- monoclinic Nb$_6$C$_5$, Sn at infinite dilution: r2SCAN Nb-site substitutional solution enthalpy of Sn 4.14 eV, E$_{sol}$(Sn_Nb) at the solubility limit 4.14 eV, volume change per Sn atom substituting for Nb 2.2 Å³